Within DFT (r2SCAN), Be₃Zn₃Se₅Te (space group P3m1) is found to have a density of 4.934 g cm⁻³, an average nearest-neighbor distance ⟨dNN⟩ of 2.324 Å, an a-axis length of 3.877 Å, a lattice parameter c of 19.27 Å and a mean Be-site bond distance (CN = 4) of 2.316 Å.